1. LaNi$_2$Ga (space group P6$_3$/mmc, No. 194): GGA-PBEsol volume 18 Å³ per atom
2. InGaN$_2$ (space group P3m1, No. 156): SCAN volume 13 Å³ per atom
3. NiCu$_2$Al$_4$ (space group Cmmm, No. 65): r2SCAN meta-GGA volume 14 Å³ per atom
4. PtAgF$_4$ (space group C2/m, No. 12): GGA-PBEsol volume 15 Å³ per atom